DFT results

Compound & System & Functional & Remark & Bond distance R(C–O) [Å] & Shortest C(adsorbate)–W(surface) bond length [Å] & C-W bond length to surface (max) [Å] & Δz above the uppermost heavy atom of the adsorbate-free surface [Å] \\
\hline
pristine tungsten (110) substrate & C atom (in CO; bonded to O, and to 3 W of the surface) of the adsorbed product of the step Ni(CO)4 → Ni(CO)3* + CO*, areal coverage of 0.88 per square nanometer & r2SCAN+rVV10 & the product may have lower forms & 1.25 & 1.99 & 2.56 & 1.5 \\